Simulation summary

K$_2$HfI$_6$ (R$\bar{3}$) was studied in rVV10, where its volume equals 41 Å³/atom.
Within TM, ScGaAlN$_3$ (P3m1) (+0.75% (0001) biaxial strain) is found to have a volume of 10 Å³/atom.
Within LDA, MgNbZnNi (F-43m) is found to have a volume of 14 Å³/atom.
SrMg$_2$Bi$_2$ (I4/mmm) (-2% (001) biaxial strain) was studied in PBEsol+D3, where its volume equals 29 Å³/atom.
Within PET-OMat-S (machine-learned potential), Sn$_6$STe$_5$ (P$\bar{3}$m1) is found to have a volume of 31 Å³/atom.
Within GGA-PBEsol, LuNiF$_6$ (R$\bar{3}$) is found to have a volume of 14 Å³/atom.
Within r²SCAN, MnGaSn (I4mm) is found to have a volume of 18 Å³/atom.
Within r²SCAN, Ta$_4$V$_4$Al$_3$Sn (P2/m) is found to have a volume of 16 Å³/atom.
LaAg$_4$Si$_2$ (I4/mmm) was studied in HSE06, where its volume equals 19 Å³/atom.
VTa (Cmmm) was studied in OFR2, where its volume equals 16 Å³/atom.
ZrMoZn$_4$ (F$\bar{4}$3m) (+1% (111) biaxial strain) was studied in GGA-PBEsol, where its volume equals 15 Å³/atom.
Within r²SCAN, CaSnSe$_2$ (P4/mmm) is found to have a volume of 27 Å³/atom.